Simulation summary

Q: What does r2SCAN+rVV10 give for orthorhombic InGaN2 (100) [wurtzite (11-20)] on top of orthorhombic LaYO3 (110)?
A: The work of separation is 1.97 J/m², the shortest distance across is 1.88 Å and the interface dipole is 2.91 eV.

Task: estimate the r2SCAN+rVV10 result for tetragonal MoO2 (101) on top of cubic Cu3TaS4 (110) (remark: this method failed a lab check: work of separation).
Answer: work of separation 0.912 J/m²